Calculated properties

When a surface Zr atom (bonded to 7 O, and to F of the adsorbate; 1.4 Å below the adsorbate-free surface's top heavy atom) beside reacted hexafluorobutadiene (split into C4F4 (on O and Zr) and 2 × F (on Zr)) on bare monoclinic-phase ZrO$_2$ ($\bar{1}$11) substrate (θ = 0.75 nm⁻²) is calculated with HSE06 ΔSCF on r2SCAN+rVV10 geometries (remark: its lab check passed, but had no case like this; its calibration, in a metal, may not carry over; other products may be lower; less sure for a transition metal in a compound), the Zr 3d5/2 core-electron binding energy (CEBE) from the adsorbate-free substrate's vacuum level on a scale anchored to one measured line is 186.61 eV.
We ran r2SCAN ΔSCF on r2SCAN+rVV10 geometries on a Zr atom (bonded to 4 Cl, and to 2 O of the surface) of intact adsorbed ZrCl4 on amorphous HfO$_2$ with 6.7 OH groups/nm² (θ = 0.84 nm⁻²) (remark: its lab check passed, but had no case like this; one small patch, and a learned potential made the glass; its calibration, in a metal, may not carry over; a bond of the surface opens; less sure for a transition metal in a compound) and found that its Zr 3d5/2 core-electron binding energy (CEBE) from the adsorbate-free substrate's vacuum level on a scale anchored to one measured line is 186.76 eV.
When a Zr atom (in C4H12N2Zr; bonded to 2 N, and to 3 O of the surface) of the adsorbed product of the step O-H* + O-Zr(NMe2)3* → (O)2Zr(NMe2)2* + HNMe2 (earlier: Zr(NMe2)4 binds at O-H and loses NMe2 as HNMe2) on hydroxylated α-Al2O3(0001), with 15.3 bridging OH per nm² (coverage 0.73 per nm²) is calculated with HSE06 ΔSCF on r2SCAN+rVV10 geometries (remark: its lab check passed, but had no case like this; its calibration, in a metal, may not carry over; the product may have lower forms; less sure for a transition metal in a compound), the Zr 3d5/2 core-electron binding energy (CEBE) from the adsorbate-free substrate's vacuum level on a scale anchored to one measured line is 184.92 eV.
When a Zr atom (in C12H33N4Zr; bonded to 4 N, and to O of the surface) of reacted Zr(NEtMe)4 (turned into C12H33N4Zr (with H from the slab, on O)) on α-quartz SiO2(0001) with 9.7 geminal silanols per nm² (coverage 0.70 per nm²) is calculated with r2SCAN ΔSCF on r2SCAN+rVV10 geometries (remark: its lab check passed, but had no case like this; its calibration, in a metal, may not carry over; other products may be lower; less sure for a transition metal in a compound), the Zr 3d5/2 core-electron binding energy (CEBE) from the adsorbate-free substrate's vacuum level on a scale anchored to one measured line is 185.71 eV.